First-principles data

r²SCAN predicts that dilute-limit Cu incorporation in scandium titanium nitride (Sc3Ti5N8) in R-3m has a heat of solution of Cu of 1.56 eV, a heat of solution of Cu at saturation of 1.56 eV, a change of volume by one atom of Cu of 1.5 Å³ and an excess of the heat at saturation over that from the element of 0.00 eV.
r²SCAN+rVV10 gives ordered Ta2Se0.5S0.5 in P4mm a formation energy of -0.6 eV per atom.